Calculated properties

Q: What does r2SCAN+rVV10 give for CdSb2F12 (P-1)?
A: The electron mass within layers is 0.63 m_e, the electron density of states mass is 0.66 m_e, the effective density of conduction states at 300 K is 1.3e+19 per cm³, the distance to the next conduction band is 1.52 eV, the hole mass is 15 m_e and the hole mass within layers is 16 m_e.

Q: What does r2SCAN+rVV10 give for luneburgite Mg3[BPO4(OH)3]2·6H2O?
A: The electron mass within layers is 0.52 m_e, the electron density of states mass is 0.52 m_e, the effective density of conduction states at 300 K is 9.4e+18 per cm³, the distance to the next conduction band is 1.58 eV, the hole mass is 16 m_e and the hole mass within layers is 16 m_e.

Task: estimate the r2SCAN+rVV10 result for ordered Mg0.5Hg0.5Cl2 (C2/m).
Answer: electron mass within layers 0.41 m_e, electron density of states mass 0.48 m_e, effective density of conduction states at 300 K 8.3e+18 per cm³, distance to the next conduction band 3.41 eV, hole mass 1.9 m_e and hole mass within layers 1.6 m_e

Q: What does r2SCAN+rVV10 give for AgSeH (Aem2)?
A: The electron mass within layers is 0.32 m_e, the electron density of states mass is 0.39 m_e, the effective density of conduction states at 300 K is 6e+18 per cm³, the distance to the next conduction band is 0.23 eV, the hole mass is 0.46 m_e and the hole mass within layers is 0.36 m_e.

Task: estimate the r2SCAN+rVV10 result for BSCl (Pnma).
Answer: electron mass within layers 0.28 m_e, electron density of states mass 1.5 m_e, effective density of conduction states at 300 K 4.5e+19 per cm³, distance to the next conduction band 0.00 eV, hole mass 1.1 m_e and hole mass within layers 0.77 m_e

Q: What does r2SCAN+rVV10 give for C6H7ClCoN2O3 (P21/c)?
A: The electron mass within layers is 17 m_e, the electron density of states mass is 12 m_e, the effective density of conduction states at 300 K is 9.9e+20 per cm³, the distance to the next conduction band of its spin is 0.00 eV, the hole density of states mass is 18 m_e and the effective density of valence states at 300 K is 1.9e+21 per cm³.

Task: estimate the r2SCAN+U+rVV10 result for CoO2H2 (C2/m).
Answer: electron mass within layers 0.42 m_e, electron density of states mass 0.43 m_e, effective density of conduction states at 300 K 7.1e+18 per cm³, distance to the next conduction band of its spin 0.26 eV, hole mass 2.0 m_e and hole mass within layers 1.3 m_e

Q: What does r2SCAN+rVV10 give for C4H12N2O10Se2V2 (P21/c)?
A: The electron mass within layers is 9.8 m_e, the electron density of states mass is 16 m_e, the effective density of conduction states at 300 K is 1.6e+21 per cm³, the distance to the next conduction band is 0.00 eV, the hole mass is 3.7 m_e and the hole mass within layers is 2.5 m_e.